Calculated properties

formula  space group  case  functional  remark  result
amorphous In-Ga-O with In:Ga = 1:5  -  Ga atom (bonded to 4 O; 3.59 Å from the defect) at an O vacancy holding one H (charge +1; as H on metal; the missing O was bonded to 1 In and 2 Ga; nearest metals Ga at 1.7 Å, In at 2.2 Å, Ga at 2.8 Å, Ga at 3.0 Å and Ga at 3.3 Å)  r2SCAN  not checked against measurements; a learned potential made the glass; includes a lasting rearrangement of the glass; without the cell's charged background, about 0.2 eV higher per unit of positive charge; with the core hole its sign may differ  initial-state ΔBE(Ga 1s) vs. the Ga mean in the defect-free film 0.05 eV; initial-state contribution to the Ga 1s binding energy shift, referenced to the same atom with no defect present 0.07 eV
reaction Mo(CH2CHCH2)Cp(CO)2* → Mo(CH2CHCH2)Cp(CO)* + CO* on Mo(321) precovered with 10.8 O per nm²  -  slab area 1.67 × 10⁻¹⁴ cm² per cell  harmonic transition-state theory on r2SCAN+rVV10//rev-vdW-DF2  the same calculation in rev-vdW-DF2 missed its lab check on clean surfaces' barriers; the barrier may be far too high, as the path may not begin at the reactant's lowest pose; the saddle has no imaginary mode on a rigid slab; may be too fast, as any rise to the separated fragments isn't counted  log10 of the reactive sticking coefficient at 300 °C, neglecting site blocking by the layer -8.4
monoclinic hafnium oxide  -  C(O)-Ca(Hf), charge +2, on the O site with 3 Hf at 2.04 to 2.14 Å, atom: O with 1 C at 1.30 Å, 1 Ca at 2.35 Å and 2 Hf at 2.40 to 2.72 Å, 1.3 Å from the defect  HSE06 ΔSCF on r2SCAN geometries  such values missed their lab check  O 1s XPS chemical shift vs. the equivalent site in the defect-free crystal 2.93 eV; O 1s binding energy minus its site-averaged value in the defect-free lattice 2.67 eV
single chlorine atom on the (100) face of tantalum  -  -  transition-state theory on PBEsol with r2SCAN+rVV10's prefactor  the same calculation in r2SCAN+rVV10 missed its lab check on barriers  per-path rate constant for hopping in the lowest-barrier direction at 25 °C 3.4e+08 s⁻¹; per-path rate constant for hopping in the lowest-barrier direction at 100 °C 2.4e+09 s⁻¹; per-path rate constant for hopping in the lowest-barrier direction at 250 °C 2.2e+10 s⁻¹; per-path rate constant for hopping in the lowest-barrier direction at 400 °C 7.3e+10 s⁻¹
ordered Hf0.5Zr0.5O2  Pc  N(O), O position, neighbour shell 2 Hf + 2 Zr averaging 2.19 Å, spin moment 0 μB at q = +5, 1 μB at q = +4, metastable at q = +5  HISS  it has rearranged away from the named sites; one charge is never the lowest (negative U); an unsure charge correction; a lower structure may be missing; such values missed their lab check  full width at half maximum of the emission band at 0 K for electron capture at charge +5 0.61 eV
bare (10-10)-oriented GaN surface  -  ordered monolayer of the phosphonic acid C11H23O3P (R-PO(OH)2 → RPO3H* + H*, R = undec-10-enyl, H* on a surface anion)  r2SCAN+rVV10 on rev-vdW-DF2 geometries  not checked against measurements; a small difference, which magnifies errors; at one density or more, protons moved, so the layer isn't quite the equation's product  grafting energy per additional molecule between grafting densities of 2.43 and 3.04 nm⁻² (negative = favourable) -6.3 eV; grafting energy per additional molecule between grafting densities of 3.04 and 4.06 nm⁻² (negative = favourable) -2.9 eV
HfF4(-111)  -  reaction Hf* + F* + H2(g) → HfH* + HF(g) at a top Hf atom (originally bonded to 6 F), periodic surface cell, 1.78 nm² in area  r2SCAN+rVV10  not checked against measurements  ΔE_uptake of the ligand 2.12 eV
O dangling bond (backed by one Si) with added H near the interface of SiO2 on Si(001) under 1.5% biaxial compression  -  5.4 Å into the a-SiO2 from interface 1  HISS  one site in one model; a lower structure may be missing; the same calculation in HSE06 missed its lab check  dissociation energy for release of a free H atom, defect charge q = 0 in both initial and final states 5.48 eV; dissociation energy to release a free H atom with the Fermi level at the VBM of Si (positive if bound) 5.48 eV
N diffusion along the coincidence interface of Rh(111) with N-terminated TiN(111)  -  16:13 coincidence cell, rotation angle 13.9°, TiN strained by -0.4% and -0.4%  r2SCAN  this method missed its lab check; an idealized interface  segregation energy referenced to the solute's lowest-energy site in bulk Rh (negative values favor segregation) -0.44 eV
amorphous In-Ga oxide (In:Ga = 2:1)  -  O atom (bonded to 2 In and 1 Ga; 2.94 Å from the defect) at an O vacancy holding one H (charge -1; as H on metal; the missing O was bonded to 2 In and 2 Ga; nearest metals In at 1.9 Å, Ga at 2.1 Å, In at 2.2 Å, Ga at 2.3 Å and Ga at 3.4 Å)  r2SCAN  not checked against measurements; a learned potential made the glass; it may ionize in a larger cell; metals trap two of the electrons, and in HSE06 such forms are almost never as stable as charge +1; includes a lasting rearrangement of the glass; without the cell's charged background, about 0.2 eV higher per unit of positive charge; with the core hole its sign may differ  initial-state ΔBE(O 1s) vs. the O mean in the defect-free film -0.81 eV; initial-state contribution to the O 1s binding energy shift, referenced to the same atom with no defect present -0.14 eV
a free-standing (111) film of 6 cation layers cut from monoclinic (P21/c) HfO2  -  bare, doped with 2 Y for Hf and 1 O vacancy per 49 Å² cell, dopants in the middle layers  r2SCAN+rVV10  not checked against measurements  E_sol (from bixbyite Y2O3, releasing m-HfO2) 0.773 eV per Y; abs. change in face-to-face E_vac offset (doped vs. undoped) 0.24 eV
hexagonal La2O3  P-3m1  Cr on La's site, charge -1, spin 2, about C1 symmetry, nucleus: O with 1 Cr at 2.00 Å and 3 La at 2.34 to 2.49 Å, 2.0 Å from the atom with the most spin, mean of 2 alike  PBEsol on HSE06 geometries  -  isotropic ¹⁷O HFCC 1.33 MHz; ¹⁷O anisotropic hfi parameter (A∥ − a)/2 1.38 MHz; oxygen-17 quadrupole coupling constant (QCC) -1.65 MHz; net spin within the atom's Voronoi cell 0.059 electrons